DFT results

Calculations on a single copper atom adsorbed on the Al-terminated (110) facet of C2/m-structured CuAl (ideal cut, lowest-energy termination, cell with β = 125°) with DFT-r2SCAN (remark: not checked against measurements; its lowest form is Cu on Al's site plus Al adatom; this ideal face wouldn't be stable in equilibrium) yield an effective energy of formation at 300 °C with respect to the bulk stoichiometric crystal of 0.24 eV.
Calculations on V_Al on the Al-terminated (100) surface of CsCl-type ScAl (ideal cut, lowest-energy termination) with DFT-r2SCAN (remark: not checked against measurements; uses lower magnetic states in which it wasn't relaxed) yield an effective energy of formation at 300 °C with respect to the bulk stoichiometric crystal of 0.47 eV.
With DFT-r2SCAN, we obtain for the Ca adatom on a CrB-type CaSi(010) surface whose outermost layer is calcium (ideal cut, lowest-energy termination) (remark: not checked against measurements; uses lower magnetic states in which it wasn't relaxed) an effective energy of formation at 300 °C with respect to the bulk stoichiometric crystal of 1.57 eV.
With DFT-r2SCAN, we obtain for paired Ti and Si vacancies in Si2Ti (space group Cmcm) (remark: this method missed its lab check on diffusion in compounds) a defect formation energy (effective), E_f^eff, for the on-stoichiometry crystal at 300 °C of 1.99 eV.
Calculations on a vacant Zr site (VZr) in Al3Zr (space group I4/mmm) (D023 structure) with DFT-r2SCAN (remark: this method missed its lab check on diffusion in compounds) yield a defect formation energy (effective), E_f^eff, for the on-stoichiometry crystal at 300 °C of 1.62 eV.
With RPBE, we obtain for the Al vacancy on Al/Y-terminated D019 Al3Y(0001) (ideal cut) (remark: not checked against measurements; this ideal face wouldn't be stable in equilibrium) an effective energy of formation at 300 °C with respect to the bulk stoichiometric crystal of 0.42 eV.
With DFT-PBEsol, we obtain for an Al interstitial (Al(i)) in Al8Mo3 (space group C2/m) (cell with β = 101°) (remark: not checked against measurements) a defect formation energy (effective), E_f^eff, for the on-stoichiometry crystal at 300 °C of 3.81 eV.
With RPBE, we obtain for Si_Lu-V_Lu pair in LuSi (space group Cmcm) (remark: the same calculation in r2SCAN missed its lab check on diffusion in compounds; its lowest form is 2 × Lu vacancy plus Si interstitial) a defect formation energy (effective), E_f^eff, for the on-stoichiometry crystal at 300 °C of 4.17 eV.
Calculations on the Zr vacancy on the Si/Zr-terminated (111) surface of CrB-type ZrSi (ideal cut, lowest-energy termination) with RPBE (remark: not checked against measurements) yield an effective energy of formation at 300 °C with respect to the bulk stoichiometric crystal of 1.13 eV.
With DFT-PBEsol, we obtain for the Ni adatom on Al/Ni-terminated D513 Ni2Al3(11-20) (ideal cut) (remark: not checked against measurements; this ideal face wouldn't be stable in equilibrium) an effective energy of formation at 300 °C with respect to the bulk stoichiometric crystal of 0.32 eV.
Calculations on an adatom of nickel on the (101)-oriented surface of MnP-type NiSi terminated by silicon atoms (top atoms shifted to the lowest form found in the cut's own cell) with RPBE (remark: not checked against measurements; may depend on the cell's size; this form of the face wouldn't be stable in equilibrium) yield an effective energy of formation at 300 °C with respect to the bulk stoichiometric crystal of 0.11 eV.
With DFT-PBEsol, we obtain for Ni_Al-V_Al pair in AlNi (space group Pm-3m) (remark: the same calculation in r2SCAN missed its lab check on diffusion in compounds; its lowest form is Ni vacancy plus 2 × Ni on Al's site) a defect formation energy (effective), E_f^eff, for the on-stoichiometry crystal at 300 °C of 1.78 eV.
Calculations on V_Si on the Si-terminated (211) surface of CuAl2-type Ta2Si (ideal cut) with DFT-r2SCAN (remark: not checked against measurements; its lowest form is Ta vacancy plus Ta on Si's site; may include the magnetism of the slab's underside; another, rearranged cut of this plane is lower; this ideal face wouldn't be stable in equilibrium) yield an effective energy of formation at 300 °C with respect to the bulk stoichiometric crystal of 1.22 eV.
Calculations on Re_Al-V_Al pair in Al6Re (space group Cmcm) with DFT-r2SCAN (remark: this method missed its lab check on diffusion in compounds) yield a defect formation energy (effective), E_f^eff, for the on-stoichiometry crystal at 300 °C of 3.13 eV.
With DFT-r2SCAN, we obtain for Al_Ti-V_Ti pair in Al3Ti (space group I4/mmm) (D022 structure) (remark: this method missed its lab check on diffusion in compounds) a defect formation energy (effective), E_f^eff, for the on-stoichiometry crystal at 300 °C of 2.73 eV.
Calculations on Nb_ads on Si-terminated C40-NbSi2(10-11) (ideal cut) with RPBE (remark: not checked against measurements; its lowest form is Nb on Si's site plus Si adatom; may depend on the cell's size; uses lower magnetic states in which it wasn't relaxed; another, rearranged cut of this plane is lower; this ideal face wouldn't be stable in equilibrium) yield an effective energy of formation at 300 °C with respect to the bulk stoichiometric crystal of 0.68 eV.